First-principles data

When the reaction O-H* + Mo(PhEt)2 → O-Mo(PhEt)(PhEt·H)* (Mo(PhEt)2 = bis(ethylbenzene)molybdenum) at a full inhibitor layer of bis(dimethylamino)dimethylsilane (bound by SiMe2(NMe2)2 + H* → SiC4H12N* + C2H7N; 1.8 per nm²), less one molecule per cell, on amorphous Al2O3 with 7.2 OH per 100 Å² of surface (cell footprint 1.11 nm²) is calculated with HSE06-D3(BJ)//r2SCAN+rVV10 (remark: not checked against measurements; an unconfirmed saddle; one patch of a glass that a learned potential made; the slab has a lower form), the transition-state energy referenced to the reactants at infinite separation is 0.50 eV and the increase in TS energy caused by the inhibitor, relative to the uninhibited surface, each at its best site is 0.14 eV.
When the reaction RuO4 → RuO3* + O* at a full inhibitor layer of pyridine (bound by pyridine → C5H4N* + ½ H2; 4.7 per nm²), less one molecule per cell, on clean Cu(111) (cell footprint 1.48 nm²) is calculated with rev-vdW-DF2//r2SCAN+rVV10 (remark: not checked against measurements), the transition-state energy referenced to the reactants at infinite separation is -2.20 eV, the activation barrier relative to the adsorbed state is 0.48 eV, the increase in TS energy caused by the inhibitor, relative to the uninhibited surface, each at its best site is -0.40 eV and the adsorbed-product state energy with respect to the isolated reactants is -2.34 eV.
When the reaction Si-CH3 + NH3 → Si-NH2 + CH4 of one molecule with one Si-CH3 bond in organosilica glass (SiCOH) with Si:CH3 = 3:1 (model composition Si30C10O55H30) (one bond selected for low E_product, r = 1.83 Å, θ(Si–C–X) = 109°/112°/113°, nearest neighbors of attacked Si: 3 O and 1 C, of leaving C: 3 H and 1 Si) is calculated with rev-vdW-DF2 on r2SCAN+rVV10 geometries (remark: barely checked against measurements; the glass is a bond-switching model; probably about 0.2 eV too low, to judge by coupled cluster on molecules), the transition-state energy relative to the gas-phase molecule and pristine glass is 1.95 eV and the activation barrier ΔE‡ referenced to the molecule's most stable precursor state at the bond is 1.98 eV.
When the reaction Si-O + H2O → Si-OH + H-O of one molecule with one Si-O bond in borophosphosilicate glass with three B and two P to 14 Si (modelled as Si28B6P4O75) (lowest found in a search over such bonds) is calculated with r2SCAN+rVV10 (remark: barely checked against measurements; the glass is a bond-switching model; probably about 0.2 eV too low, to judge by coupled cluster on molecules; the molecule may have easier ways to react), the transition-state energy relative to the gas-phase molecule and pristine glass is 0.32 eV.